Computed values

## the reactant complex of the gas-phase ligand exchange TaF5 + In(CH3)3 → Ta(CH3)F4 + In(CH3)2F, singlet
ωB97X-D3(BJ) results
separation of the indium and fluorine atoms between which the reaction forms a bond: 2.62 Å
In-F Mayer bond order (bond formed by the reaction): 0.06

## post-reactive complex in the gas-phase reaction of InF$_{2}$I with HI to give InFI$_{2}$ and HF, calculated as a singlet
ωB97X-D3(BJ) results
In-F bond length (bond that breaks during the reaction): 2.35 Å
bond order (Mayer) of the In–F bond broken on going from reactants to products: 0.27
H-I bond length (bond that breaks during the reaction): 4.07 Å
bond order (Mayer) of the H–I bond broken on going from reactants to products: 0.00
separation of the indium and iodine atoms between which the reaction forms a bond: 2.58 Å
In-I Mayer bond order (bond formed by the reaction): 1.13